Calculations on Ti2MoC2 [Cm] with TPSS yield a DOS within ~0.4 eV of E_F of 0.497 states/eV per atom.
Calculations on LaNi2AsN [Cmcm] with r2SCAN+rVV10 yield a DOS within ~0.4 eV of E_F of 0.658 states/eV per atom.
With mBEEF, we obtain for AgSbSe₃ [Cmcm, #63] a DOS within ~0.4 eV of E_F of 0.173 states/eV per atom.
With WC, we obtain for Sn4Ge [I4/m] (remark: doubtful: a reported test of magnetic order or of stability may not show what is said of it) a DOS within ~0.4 eV of E_F of 0.563 states/eV per atom and a highest zone-center phonon frequency of the computed cell of 117.8 cm-1.
Calculations on Ag₂Pd₂Al₃ [Imm2, #44] with HISS (remark: doubtful: it relaxed to a cell whose proportions differ from the given one's by over 8%) yield a DOS within ~0.4 eV of E_F of 0.258 states/eV per atom and an excess enthalpy over a mechanical mixture of Immm Ag₄Al₃ and Immm Pd₄Al₃ of -41.22 meV per atom.
With LDA, we obtain for AlB2-type MgB2 [P6/mmm] a DOS within ~0.4 eV of E_F of 0.226 states/eV per atom.
Calculations on CuCN₂ [P2₁/c, #14] with r2SCAN+rVV10 yield a DOS within ~0.4 eV of E_F of 0.416 states/eV per atom, a G_VRH of 35.05 GPa, a Hill-averaged Young's modulus of 94.63 GPa, a highest zone-center phonon frequency of the computed cell of 1982 cm-1, a polycrystalline Poisson's ratio ν (Hill average) of 0.350 and a polycrystalline longitudinal sound velocity of 5.944 km s⁻¹.
With WC, we obtain for Al4CoNi [P2/m] a DOS within ~0.4 eV of E_F of 0.290 states/eV per atom.
With PBEsol, we obtain for Ni₄In₅Sn₃ [P-43m, #215] (remark: doubtful: the k-mesh, or the interpolation on it, may be too coarse) a DOS within ~0.4 eV of E_F of 0.454 states/eV per atom.
Calculations on MgTi₂O₄ [Fd-3m, #227] (under biaxial strain of +2% in the (110) plane) with TM yield a DOS within ~0.4 eV of E_F of 0.616 states/eV per atom, a ΔE vs. the undeformed cell of 6.214 meV per atom and an average in-plane normal stress (+ tensile, − compressive) of 4.927 GPa.
Calculations on Pd6In3Tl2Ga [Cmmm] with r2SCAN yield a DOS within ~0.4 eV of E_F of 0.329 states/eV per atom.
With TPSS, we obtain for WIn₂PO₈ [Cmmm, #65] a DOS within ~0.4 eV of E_F of 0.205 states/eV per atom.